Relaxed structures from a DFT study of interstitial Li at the Ga core of the Lomer edge dislocation in GaAs (F-43m)

They can include metastable forms and reference structures, such as a clean host or a free molecule. Learned potentials proposed many of the starting structures, and made any amorphous part.

The defect in the dipole's cell (As280Ga280Li, charge +3), relaxed in r2SCAN:
561
Lattice="19.9079 -20.1493 -2.0116 19.9108 20.1493 1.9971 0 0 16.0337" pbc="T T T"
Ga 19.936 -18.003 -0.011
As 22.025 -16.559 -0.014
As 18.064 -16.506 -0.012
Ga 24.439 -12.283 -0.013
Ga 20.449 -12.249 -0.013
Ga 16.556 -12.137 -0.011
Ga 12.637 -11.97 -0.007
As 26.517 -10.887 -0.012
As 22.46 -10.813 -0.013
As 10.618 -10.664 -0.005
As 14.644 -10.67 -0.01
As 18.54 -10.749 -0.012
Ga 8.619 -6.676 0
Ga 12.605 -6.676 -0.008
Ga 16.517 -6.563 -0.011
Ga 20.389 -6.478 -0.011
Ga 24.393 -6.471 -0.011
Ga 28.475 -6.38 -0.011
Ga 32.58 -6.38 -0.011
As 10.614 -5.37 -0.004
As 6.714 -5.226 0
As 14.515 -5.226 -0.008
As 18.373 -5.036 -0.01
As 22.333 -5.026 -0.009
As 26.366 -4.974 -0.01
As 34.688 -4.975 -0.012
As 30.527 -4.856 -0.011
Ga 9.368 -1.272 -0.029
Ga 11.854 -1.272 -0.022
Ga 5.521 -0.834 -0.002
Ga 15.699 -0.832 -0.007
Ga 1.521 -0.745 -0.003
Ga 19.709 -0.745 -0.007
Ga 23.744 -0.698 -0.008
Ga 37.311 -0.697 -0.015
Ga 27.832 -0.62 -0.009
Ga 33.226 -0.619 -0.013
As 19.542 -19.4 1.994
Ga 18.292 -15.093 1.993
Ga 22.257 -15.14 1.994
As 20.328 -13.67 1.992
As 24.344 -13.735 1.993
As 16.478 -13.511 1.994
Ga 18.548 -9.359 1.993
Ga 22.469 -9.369 1.992
Ga 26.509 -9.395 1.993
Ga 10.615 -9.326 2
Ga 14.641 -9.328 1.994
As 8.602 -8.013 2.004
As 12.63 -8.014 1.997
As 16.592 -7.928 1.994
As 20.485 -7.898 1.994
As 24.474 -7.93 1.993
As 28.516 -7.877 1.993
Ga 10.607 -4.046 2.001
Ga 6.816 -3.871 2.007
Ga 14.407 -3.873 1.996
Ga 18.181 -3.631 1.995
Ga 22.15 -3.598 1.995
Ga 26.235 -3.52 1.994
Ga 34.822 -3.521 1.992
Ga 30.529 -3.363 1.993
As 8.78 -2.529 1.998
As 12.443 -2.535 2.004
As 5.098 -2.219 2.001
As 16.127 -2.218 1.998
As 20.064 -2.146 1.998
As 24.072 -2.114 1.997
As 36.981 -2.114 1.99
As 28.232 -2.021 1.995
As 32.823 -2.021 1.992
Li 10.576 0.333 2.007
Ga 8.054 1.929 1.996
Ga 13.157 1.926 2.003
Ga 4.018 2.092 2
Ga 17.206 2.09 2.001
Ga 21.205 2.145 2
Ga 25.14 2.208 1.998
Ga 35.917 2.209 1.988
Ga 28.797 2.688 1.994
Ga 32.26 2.688 1.992
As 10.615 3.1 2
As 6.183 3.5 1.998
As 15.041 3.491 2.005
As 19.114 3.586 2.004
As 23.08 3.641 2.002
As 26.775 3.941 1.996
As 34.281 3.942 1.99
As 30.528 4.288 1.993
Ga 8.604 7.719 2
Ga 12.63 7.719 2.002
Ga 16.703 7.864 2.003
Ga 20.694 7.897 2.003
Ga 24.588 8.012 2
Ga 28.509 8.179 1.995
As 10.617 9.241 2.001
As 14.626 9.261 2.001
As 18.682 9.333 2.003
As 22.603 9.397 2.001
As 26.501 9.479 1.999
Ga 24.623 13.585 2
Ga 16.753 13.678 2
Ga 20.754 13.67 2
As 18.811 15.122 1.998
As 22.768 15.111 1.997
Ga 19.944 -18.002 3.998
As 22.039 -16.564 3.996
As 18.069 -16.507 3.997
Ga 24.437 -12.282 3.998
Ga 20.448 -12.249 3.997
Ga 16.555 -12.137 3.998
Ga 12.636 -11.97 4.002
As 26.516 -10.887 3.996
As 22.459 -10.812 3.997
As 10.617 -10.664 4.005
As 14.644 -10.67 3.999
As 18.54 -10.749 3.998
Ga 8.619 -6.676 4.009
Ga 12.605 -6.677 4
Ga 16.518 -6.564 3.998
Ga 20.389 -6.478 3.998
Ga 24.393 -6.471 3.998
Ga 28.475 -6.38 3.998
Ga 32.58 -6.38 3.998
As 10.614 -5.37 4.006
As 6.713 -5.227 4.009
As 14.515 -5.227 4.002
As 18.373 -5.036 4.001
As 22.333 -5.026 4
As 26.366 -4.974 3.998
As 34.687 -4.975 3.997
As 30.527 -4.856 3.998
Ga 9.367 -1.272 4.028
Ga 11.855 -1.275 4.027
Ga 5.521 -0.834 4.005
Ga 15.701 -0.833 4.002
Ga 1.521 -0.745 4.007
Ga 19.709 -0.745 4.003
Ga 23.744 -0.698 4.001
Ga 37.311 -0.697 3.994
Ga 27.832 -0.62 3.999
Ga 33.226 -0.619 3.996
As 7.731 0.524 4.007
As 13.494 0.519 4.013
As 3.66 0.696 4.006
As 17.569 0.693 4.009
As 21.599 0.748 4.005
As 25.634 0.822 4.003
As 35.422 0.823 3.992
As 29.286 1.351 3.998
As 31.771 1.352 3.997
Ga 10.616 4.629 4.02
Ga 6.402 4.923 4.019
Ga 14.828 4.919 4.022
Ga 18.882 5.006 4.01
Ga 22.851 5.054 4.006
Ga 26.682 5.311 4.001
Ga 34.376 5.313 3.994
Ga 30.529 5.586 3.997
As 8.585 6.209 4.004
As 12.647 6.207 4.005
As 16.796 6.41 4.01
As 20.814 6.475 4.008
As 24.667 6.637 4.004
As 28.519 6.847 4
As 32.538 6.848 3.995
Ga 10.619 10.747 4.005
Ga 14.636 10.753 4.006
Ga 18.675 10.779 4.007
Ga 22.595 10.789 4.006
Ga 26.501 10.821 4.004
As 16.67 12.217 4.005
As 20.658 12.248 4.004
As 24.551 12.219 4.004
As 12.629 12.272 4.005
Ga 22.956 16.517 4.002
Ga 18.994 16.551 4.002
As 21.077 18.003 4
As 19.544 -19.4 6.002
Ga 18.294 -15.093 6.001
Ga 22.26 -15.141 6
As 20.33 -13.671 6
As 24.349 -13.74 5.999
As 16.479 -13.511 6.002
Ga 18.547 -9.358 6.002
Ga 22.468 -9.368 6.002
Ga 26.509 -9.395 6.001
Ga 10.615 -9.325 6.009
Ga 14.64 -9.327 6.003
As 8.602 -8.012 6.014
As 12.63 -8.012 6.007
As 16.591 -7.928 6.004
As 20.484 -7.898 6.003
As 24.474 -7.93 6.002
As 28.516 -7.877 6.002
Ga 10.609 -4.049 6.014
Ga 6.824 -3.861 6.008
Ga 14.398 -3.862 5.998
Ga 18.178 -3.627 6.004
Ga 22.149 -3.597 6.004
Ga 26.234 -3.52 6.003
Ga 34.822 -3.521 6.001
Ga 30.53 -3.363 6.002
As 8.791 -2.523 6.027
As 12.433 -2.526 6.03
As 5.102 -2.213 6.014
As 16.124 -2.213 6.011
As 20.062 -2.146 6.007
As 24.071 -2.114 6.005
As 36.982 -2.114 5.998
As 28.232 -2.021 6.003
As 32.823 -2.021 6
Ga 8.186 1.919 6.014
Ga 13.038 1.914 6.017
Ga 4.047 2.098 6.011
Ga 17.18 2.096 6.012
Ga 21.198 2.146 6.009
Ga 25.138 2.208 6.007
Ga 35.919 2.209 5.996
Ga 28.797 2.688 6.003
Ga 32.261 2.689 6.001
As 10.615 3.102 6.018
As 6.238 3.463 6.007
As 14.991 3.458 6.014
As 19.102 3.581 6.013
As 23.075 3.64 6.01
As 26.774 3.941 6.005
As 34.283 3.942 5.998
As 30.528 4.287 6.001
Ga 8.605 7.72 6.011
Ga 12.63 7.719 6.012
Ga 16.705 7.865 6.014
Ga 20.694 7.898 6.012
Ga 24.589 8.012 6.009
Ga 28.509 8.179 6.004
As 10.618 9.241 6.009
As 14.627 9.261 6.01
As 18.683 9.334 6.012
As 22.603 9.398 6.011
As 26.501 9.479 6.008
Ga 24.622 13.584 6.009
Ga 16.753 13.678 6.009
Ga 20.754 13.67 6.009
As 18.81 15.122 6.007
As 22.768 15.111 6.008
Ga 19.945 -18.002 8.006
As 22.04 -16.564 8.003
As 18.069 -16.507 8.005
Ga 24.439 -12.286 8.004
Ga 20.449 -12.249 8.004
Ga 16.556 -12.137 8.006
Ga 12.636 -11.97 8.01
As 26.516 -10.886 8.005
As 22.461 -10.814 8.004
As 10.617 -10.664 8.014
As 14.644 -10.67 8.007
As 18.54 -10.749 8.006
Ga 8.618 -6.671 8.018
Ga 12.606 -6.672 8.01
Ga 16.512 -6.558 8.005
Ga 20.387 -6.476 8.007
Ga 24.393 -6.47 8.006
Ga 28.475 -6.38 8.006
Ga 32.58 -6.38 8.006
As 10.614 -5.368 8.02
As 6.716 -5.217 8.015
As 14.512 -5.217 8.008
As 18.371 -5.034 8.009
As 22.332 -5.026 8.008
As 26.366 -4.974 8.007
As 34.688 -4.975 8.005
As 30.527 -4.855 8.006
Ga 9.393 -1.222 8.025
Ga 11.826 -1.226 8.024
Ga 5.538 -0.82 8.017
Ga 15.685 -0.82 8.013
Ga 1.526 -0.742 8.016
Ga 19.704 -0.742 8.011
Ga 23.742 -0.697 8.01
Ga 37.313 -0.697 8.002
Ga 27.831 -0.62 8.008
Ga 33.227 -0.619 8.004
As 7.735 0.53 8.011
As 13.49 0.526 8.018
As 3.664 0.696 8.013
As 17.564 0.694 8.015
As 21.597 0.748 8.013
As 25.633 0.822 8.011
As 35.423 0.824 8.001
As 29.286 1.351 8.006
As 31.772 1.352 8.005
Ga 10.616 4.642 8.021
Ga 6.406 4.911 8.013
Ga 14.825 4.908 8.017
Ga 18.88 5.006 8.016
Ga 22.85 5.054 8.014
Ga 26.681 5.311 8.009
Ga 34.376 5.313 8.002
Ga 30.529 5.585 8.006
As 8.582 6.212 8.013
As 12.651 6.211 8.015
As 16.792 6.405 8.016
As 20.813 6.474 8.017
As 24.666 6.637 8.013
As 28.519 6.847 8.009
As 32.538 6.848 8.003
Ga 10.619 10.747 8.014
Ga 14.636 10.753 8.014
Ga 18.676 10.779 8.016
Ga 22.596 10.789 8.015
Ga 26.501 10.822 8.013
As 16.67 12.218 8.013
As 20.658 12.249 8.014
As 24.551 12.22 8.014
As 12.629 12.272 8.013
Ga 22.961 16.521 8.011
Ga 18.996 16.552 8.011
As 21.079 18.003 8.009
As 19.544 -19.4 10.01
Ga 18.294 -15.093 10.009
Ga 22.26 -15.141 10.007
As 20.33 -13.671 10.008
As 24.349 -13.74 10.007
As 16.479 -13.511 10.011
Ga 18.545 -9.356 10.009
Ga 22.468 -9.368 10.008
Ga 26.509 -9.395 10.009
Ga 10.615 -9.322 10.017
Ga 14.641 -9.327 10.011
As 8.602 -8.011 10.021
As 12.631 -8.012 10.014
As 16.589 -7.924 10.011
As 20.484 -7.898 10.01
As 24.474 -7.93 10.01
As 28.516 -7.877 10.01
Ga 10.607 -4.028 10.018
Ga 6.83 -3.859 10.022
Ga 14.391 -3.86 10.013
Ga 18.174 -3.624 10.012
Ga 22.147 -3.596 10.012
Ga 26.234 -3.52 10.011
Ga 34.823 -3.52 10.009
Ga 30.53 -3.363 10.01
As 8.783 -2.513 10.016
As 12.44 -2.515 10.02
As 5.106 -2.211 10.018
As 16.12 -2.212 10.016
As 20.061 -2.145 10.015
As 24.07 -2.114 10.013
As 36.982 -2.114 10.006
As 28.232 -2.021 10.012
As 32.824 -2.021 10.008
Ga 8.183 1.915 10.016
Ga 13.041 1.914 10.019
Ga 4.05 2.099 10.017
Ga 17.178 2.097 10.018
Ga 21.197 2.146 10.017
Ga 25.137 2.208 10.015
Ga 35.92 2.209 10.005
Ga 28.797 2.688 10.011
Ga 32.261 2.688 10.009
As 10.615 3.104 10.018
As 6.238 3.465 10.014
As 14.992 3.461 10.021
As 19.101 3.581 10.021
As 23.075 3.64 10.019
As 26.774 3.941 10.013
As 34.283 3.942 10.007
As 30.528 4.287 10.01
Ga 8.604 7.721 10.017
Ga 12.632 7.72 10.018
Ga 16.703 7.861 10.02
Ga 20.694 7.898 10.02
Ga 24.589 8.012 10.017
Ga 28.509 8.179 10.013
As 10.618 9.241 10.017
As 14.628 9.262 10.018
As 18.682 9.332 10.02
As 22.604 9.398 10.019
As 26.501 9.478 10.017
Ga 24.627 13.59 10.016
Ga 16.754 13.678 10.017
Ga 20.756 13.672 10.017
As 18.811 15.123 10.015
As 22.77 15.114 10.016
Ga 19.944 -18.002 12.014
As 22.039 -16.564 12.011
As 18.069 -16.507 12.013
Ga 24.437 -12.282 12.009
Ga 20.448 -12.248 12.011
Ga 16.555 -12.137 12.014
Ga 12.636 -11.969 12.018
As 26.516 -10.887 12.014
As 22.459 -10.812 12.011
As 10.618 -10.663 12.02
As 14.644 -10.67 12.015
As 18.539 -10.748 12.013
Ga 8.618 -6.671 12.025
Ga 12.606 -6.672 12.016
Ga 16.513 -6.559 12.015
Ga 20.387 -6.477 12.014
Ga 24.393 -6.47 12.014
Ga 28.475 -6.38 12.014
Ga 32.58 -6.38 12.014
As 10.615 -5.367 12.016
As 6.716 -5.217 12.027
As 14.513 -5.218 12.02
As 18.371 -5.034 12.015
As 22.332 -5.026 12.016
As 26.366 -4.974 12.015
As 34.688 -4.975 12.013
As 30.528 -4.856 12.014
Ga 9.395 -1.224 12.012
Ga 11.827 -1.226 12.011
Ga 5.538 -0.82 12.02
Ga 15.685 -0.821 12.018
Ga 1.526 -0.742 12.023
Ga 19.705 -0.742 12.018
Ga 23.742 -0.697 12.018
Ga 37.313 -0.696 12.01
Ga 27.831 -0.62 12.016
Ga 33.227 -0.619 12.012
As 7.737 0.529 12.018
As 13.49 0.527 12.023
As 3.665 0.696 12.019
As 17.565 0.694 12.022
As 21.598 0.748 12.021
As 25.633 0.822 12.019
As 35.423 0.824 12.009
As 29.286 1.351 12.015
As 31.772 1.352 12.013
Ga 10.616 4.641 12.016
Ga 6.405 4.911 12.017
Ga 14.825 4.908 12.023
Ga 18.88 5.006 12.023
Ga 22.851 5.054 12.022
Ga 26.681 5.311 12.018
Ga 34.376 5.312 12.011
Ga 30.529 5.585 12.014
As 8.582 6.212 12.02
As 12.651 6.211 12.022
As 16.792 6.405 12.025
As 20.813 6.474 12.025
As 24.667 6.637 12.021
As 28.519 6.847 12.017
As 32.538 6.847 12.012
Ga 10.619 10.747 12.021
Ga 14.636 10.753 12.022
Ga 18.676 10.779 12.022
Ga 22.598 10.792 12.022
Ga 26.501 10.822 12.02
As 16.671 12.218 12.022
As 20.659 12.249 12.021
As 24.554 12.224 12.021
As 12.629 12.272 12.022
Ga 22.964 16.525 12.019
Ga 18.997 16.553 12.019
As 21.08 18.004 12.016
As 19.542 -19.4 14.018
Ga 18.292 -15.093 14.017
Ga 22.257 -15.14 14.014
As 20.328 -13.67 14.015
As 24.344 -13.734 14.013
As 16.478 -13.511 14.019
Ga 18.547 -9.358 14.017
Ga 22.468 -9.368 14.017
Ga 26.509 -9.395 14.018
Ga 10.615 -9.324 14.024
Ga 14.641 -9.327 14.019
As 8.603 -8.012 14.028
As 12.631 -8.012 14.021
As 16.591 -7.928 14.018
As 20.485 -7.898 14.018
As 24.474 -7.93 14.018
As 28.516 -7.877 14.019
Ga 10.61 -4.048 14.021
Ga 6.822 -3.861 14.037
Ga 14.396 -3.861 14.026
Ga 18.177 -3.627 14.019
Ga 22.148 -3.597 14.02
Ga 26.234 -3.52 14.019
Ga 34.822 -3.521 14.017
Ga 30.53 -3.363 14.018
As 8.789 -2.526 14.005
As 12.433 -2.523 14.012
As 5.102 -2.213 14.023
As 16.123 -2.213 14.021
As 20.062 -2.146 14.022
As 24.071 -2.114 14.021
As 36.982 -2.114 14.015
As 28.232 -2.021 14.02
As 32.823 -2.021 14.017
Ga 8.186 1.918 14.015
Ga 13.04 1.914 14.02
Ga 4.047 2.098 14.022
Ga 17.181 2.096 14.024
Ga 21.198 2.146 14.024
Ga 25.138 2.208 14.024
Ga 35.919 2.209 14.013
Ga 28.797 2.688 14.019
Ga 32.261 2.688 14.017
As 10.616 3.101 14.018
As 6.238 3.463 14.021
As 14.992 3.459 14.028
As 19.102 3.581 14.028
As 23.076 3.64 14.027
As 26.774 3.941 14.022
As 34.283 3.942 14.015
As 30.529 4.287 14.018
Ga 8.605 7.72 14.023
Ga 12.63 7.719 14.024
Ga 16.705 7.865 14.026
Ga 20.695 7.898 14.027
Ga 24.589 8.012 14.025
Ga 28.509 8.179 14.021
As 10.618 9.241 14.026
As 14.627 9.261 14.027
As 18.683 9.334 14.027
As 22.604 9.398 14.026
As 26.502 9.479 14.024
Ga 24.627 13.59 14.026
Ga 16.754 13.678 14.025
Ga 20.756 13.671 14.025
As 18.812 15.122 14.023
As 22.77 15.113 14.022
As 7.731 0.523 16.019
As 13.495 0.52 16.026
As 3.66 0.695 16.026
As 17.569 0.693 16.028
As 21.6 0.748 16.029
As 25.634 0.822 16.028
As 35.422 0.823 16.017
As 29.286 1.351 16.023
As 31.772 1.352 16.022
Ga 10.616 4.63 16.014
Ga 6.402 4.923 16.011
Ga 14.828 4.918 16.018
Ga 18.883 5.006 16.03
Ga 22.852 5.054 16.03
Ga 26.682 5.311 16.026
Ga 34.376 5.313 16.019
Ga 30.529 5.586 16.022
As 8.585 6.208 16.03
As 12.648 6.208 16.032
As 16.796 6.41 16.031
As 20.814 6.476 16.032
As 24.667 6.637 16.029
As 28.519 6.847 16.025
As 32.538 6.848 16.02
Ga 10.619 10.747 16.03
Ga 14.636 10.753 16.031
Ga 18.676 10.779 16.031
Ga 22.596 10.79 16.031
Ga 26.501 10.822 16.028
As 16.67 12.217 16.03
As 20.658 12.249 16.029
As 24.552 12.22 16.028
As 12.629 12.272 16.03
Ga 22.96 16.521 16.027
Ga 18.996 16.552 16.027
As 21.079 18.003 16.024
